Simulation summary

[r²SCAN] triclinic Ir6Ru3Ni2 (P-1): ρλ figure of merit along the worst transport axis = 10.5 ×10⁻¹⁶ Ω m²
[r²SCAN] hexagonal Al3Ba4Si5 (P-6m2): bulk modulus K = 51 GPa
[r²SCAN] La5Ga2Bi (I4/mcm): average net Bader charge per La atom = 1.05 e, average net Bader charge per Ga atom = -1.75 e, average net Bader charge per Bi atom = -1.76 e
[r²SCAN] orthorhombic Sn6InMg5 (Immm): computed bandgap energy = 0.00 eV
[r²SCAN] hexagonal Ir3Ru4 (P6_3/m): λ_dip (reflectance) = 670 nm, dip reflectivity R_dip = 64 %
[r²SCAN] tetragonal MgScY (P4/nmm): EFG V_zz (Y) = -2.04 ×10²¹ V/m², η of the EFG at Y = 0.00, EFG V_zz (Sc) = 0.03 ×10²¹ V/m², EFG V_zz (Mg) = -0.27 ×10²¹ V/m², η of the EFG at Mg = 0.00, absolute value of the nuclear quadrupole coupling constant of magnesium = 1.32 MHz
[r²SCAN] rhombohedral NiY8Se3S4 (R-3m): R(450 nm) = 22 %, R(550 nm) = 29 %, R(633 nm) = 41 %, R(650 nm) = 44 %
[r²SCAN] tetragonal InRh5Y4 (P4/mmm): C11 = 159 GPa, C12 = 122 GPa, C13 = 91.6 GPa, C33 = 192 GPa, C44 = 42.7 GPa, C66 = 51.3 GPa
[r²SCAN] ScGaGe (Cmcm): R(450 nm) = 56 %, R(550 nm) = 58 %, R(633 nm) = 57 %, R(650 nm) = 57 %
[r²SCAN+rVV10] YbBiCl6 (C2): C11 = 26.9 GPa, C12 = 14.7 GPa, C13 = 4.7 GPa, C22 = 27.7 GPa, C23 = 4.2 GPa, C33 = 16.2 GPa
[HSE] tetragonal InFeLiF6 (P4_2nm): computed direct band gap = 2.81 eV
[r²SCAN with spin–orbit coupling] BaCdV2O7 (Pnma): electronic band gap at the r2SCAN+SOC level = 3.52 eV